Li₄Cu₂GaGe in P4̄m2
functional: r2SCAN
electrons per atom (filled shells, Ge 4s): 1.6
band centre from the Fermi level (filled shells, Ge 4s): -8.61 eV
electrons per atom (filled shells, Ge 4p): 3.8
band centre from the Fermi level (filled shells, Ge 4p): -2.59 eV